{"formula": "magnesium manganese germanide (MgMnGe)", "sg": "P4/nmm, No. 129", "case": "(001) face, Mg termination above Ge", "xc": "r2SCAN", "surface formation energy [J/m²]": 0.82}
{"formula": "ε-Sn2Au", "case": "aluminum dissolved at low concentration", "xc": "r2SCAN", "remark": "it replaces Sn", "enthalpy of solution at saturation [eV]": 0.58, "solute-induced volume change [Å³ per solute atom]": -7.5}
{"formula": "HgAl2Te4", "sg": "I-4", "case": "(001) surface, ending in half a plane of Al over 2 Te", "xc": "r2SCAN+rVV10", "mean surface excess energy per unit area [J/m²]": 0.62, "occupied surface-state level above the bulk VBM [eV]": 0.98, "unoccupied surface-state position below the conduction band edge [eV]": 0.26, "mean tensile surface stress averaged over in-plane directions [N/m]": -0.2}
{"formula": "beta-Ge3N4", "sg": "P6_3/m, No. 176", "case": "(11-20) face, half a plane of N termination above Ge", "xc": "r2SCAN", "occupied surface-state level above the bulk VBM [eV]": 0.95, "unoccupied surface-state position below the conduction band edge [eV]": 0.97, "tensile surface stress τ averaged over in-plane directions [N/m]": 3.9}